InGaAlN₃ in P2₁ | PET-OMat-S (machine-learned potential) | atomic volume 12.6 A^3/atom
AlB₅N₆ in P6̄2m | rev-vdW-DF2 (remark: doubtful: the cell and its end members may not have kept one structure) | alloy formation enthalpy from the P6̄m2 parent compounds BN and AlN 158.6 meV atom⁻¹
Mo₃WTe₈, two-dimensional structure | revPBE (remark: doubtful: it includes the strain energy of another functional's geometry) | formation enthalpy -0.23 eV/atom
Cs2MoTlF6 in Fm-3m, (110) surface, 6.8 Å film | r2SCAN meta-GGA | magnetic moment 0.30 μB/atom
BaAg₂SnS₄ in I222, iron-on-tin substitution (FeSn), substituted fraction x = 1/4 | DFT (PBEsol) (remark: doubtful: the moment doesn't fit the electron count, so bands are partly filled on this k-mesh) | net μ_spin per cell 4.817 Bohr magnetons | largest single-site spin moment (m_max) 3.419 Bohr magnetons
Ge₉Sn₂Si in Cm | DFT-LDA | calculated E_gap 0.00 eV
α-CsCl in Pm-3m, (110) surface, 11.2 Å film | r2SCAN meta-GGA | surface formation energy 0.19 J/m²
RuB2 in Pmmn, (100) surface, 4.3 Å film | DFT (PBEsol) | E_vac − EF 4.97 eV
AuCuSn₂ in P6̄m2, (112̄0)-oriented surface, film thickness 4.2 Å | r2SCAN meta-GGA | E_vac − EF 4.50 eV
Pb₃HgSeTe₃ in Amm2, (010)-oriented surface, film thickness 6.1 Å | MACE-MPA-0 (machine-learned potential) | surface formation energy 0.27 J/m²
Sn₂S₃Se in R3̄m | DFT (PBE) | calculated largest energy gap near the Fermi level 0.716 eV | calculated gap between the highest occupied and lowest unoccupied levels 0.716 eV
W2Mo in C2/m, (100) surface, 4.8 Å film | r2SCAN meta-GGA (remark: doubtful: it includes the strain energy of another functional's geometry) | surface formation energy 4.16 J/m²
HfSiC2 in P3m1 | PW91 (remark: doubtful: it includes the strain energy of another functional's geometry) | formation enthalpy -0.08 eV/atom
α-Al2O3 in R-3c, (0001) surface, 6.6 Å film | PBE0@PBE | electron affinity χ 1.22 eV [experiment: Al2O3 (amorphous): electron affinity 3 eV]
MgCd₂SeTe₂ in Cm, (010)-oriented surface, film thickness 4.5 Å | HSE06@PBE | calculated E_gap 3.03 eV
InGaSSe in P6₃mc | DFT-LDA | formation enthalpy -0.57 eV/atom